DFT results

gas-phase ion-pair formation e⁻ + MoO2(Me-amd)2 → MoO(Me-amd)2⁺ + O⁻ + e⁻, Me-amd: N,N'-dimethylacetamidinato
functional: r²SCAN-D4//ωB97X-D3(BJ)
remark: not checked against measurements
0 K thermochemical threshold energy: 9.44 eV

Cl adsorbed on clean AlN(10-10), coverage 8.6 nm⁻², reaction Cl(g) → Cl(surface), 0.93 nm² cell
functional: rev-vdW-DF2//r²SCAN+rVV10
remark: not checked against measurements; a rebuilt layer, which a real surface needn't reach
cumulative average reaction energy up to this coverage, starting from zero: -2.93 eV

bare (110)-oriented molybdenum surface, ordered monolayer of the sulfonic acid C12H26O3S (R-SO3H → RSO3* + ½ H2, R = dodecyl)
functional: optB88-vdW on rev-vdW-DF2 geometries
remark: this kind of calculation missed its lab check
energetically most favorable coverage on a per-molecule basis (out of 3.58, 4.09 and 4.77): 4.77 molecules/nm²

aqueous C2H2N3⁻, singlet; ligand, in any protonation state: 1,2,3-triazole
functional: ωB97M-V/SMD//B3LYP-D4 with no outer waters
most negative donor atom charge (IAO): -0.39 e